First-principles data

Compound; Space group; Case; Method; Remark; Result
ordered WS1.4Se0.6; -; antimony substitutional on sulfur (Sb(S)) (site 3 of 7) in a sheet, site fraction 1/14; DFT (PBEsol); -; ionisation energy 5.3 eV
Fe2S3N; Pm; -; DFT (PBEsol); -; atomic volume 12 A^3/atom
Ga3Rh2Sr2; C2/m; iridium substitutional on rhodium (Ir(Rh)), site fraction 1/8; hybrid DFT (HSE06); doubtful: it includes the strain energy of another functional's geometry; substitution energy 0.3 eV
Cu2Sr5O8; I4/mmm; neutral vacant oxygen site (Va(O)), 45-atom simulation cell, with respect to the elemental phases; MACE-MPA-0 (machine-learned potential); -; E_f 2.3 eV
Zr3S; Cmcm; -; DFT (PBEsol); -; lowest optical phonon frequency at Γ (imaginary shown as negative) 96.48 cm⁻¹
WRb3O3F3; R3; hydrogen substitutional on oxygen (H(O)), site fraction 1/9; DFT (r2SCAN); -; net spin magnetic moment per cell 1 μ_B
SnPb3S4; P21/m; (010) surface plane, 8.3 Å slab; hybrid DFT (HSE06); -; E_surf 0.1 J/m²
ZnMn3La2Ge4; P-4m2; neutral vacant lanthanum site (Va(La)), 30-atom host supercell; DFT-LDA; -; "mean density of states in a window of roughly ±0.4 eV centred on E_F 0.620 states/eV per atom; spin polarization ratio near the Fermi energy -18.74 %; net spin magnetic moment per cell 23.99 μ_B; largest on-site spin moment 3.605 μ_B"